Calculated properties

| compound | method | remark | segregation energy relative to the same defect in bulk TiN (negative = favourable) [eV] |
|---|---|---|---|
| diffusion of the N self-interstitial along the Σ17 (410)[001] symmetric tilt grain boundary in rock-salt TiN | PBEsol | not checked against measurements | -4.19 |